Calculated properties

Formula & Symmetry & Functional & Magnetic moment per atom [μB/atom] \\
\hline
NdP & Fm-3m & DFT-HSE06 & 1.5 \\
zircon-type ytterbium vanadate & - & HISS & 0.2 \\
MgMnRhPt & F$\bar{4}$3m & DFT (LDA) & 1.0 \\
Mn$_2$Fe$_2$PdNi & Amm2 & DFT-r2SCAN & 2.2 \\